{"formula": "rhombohedral Sr6Ca12Mg", "sg": "R-3", "xc": "r²SCAN", "V_zz(Sr) [×10²¹ V/m²]": 0.87, "(V_xx − V_yy)/V_zz at the Sr site": 0.60, "absolute value of the nuclear quadrupole coupling constant of strontium [MHz]": 6.43, "highest Sr NQR frequency [MHz]": 1.04, "V_zz(Mg) [×10²¹ V/m²]": -0.32, "(V_xx − V_yy)/V_zz at the Mg site": 0.00}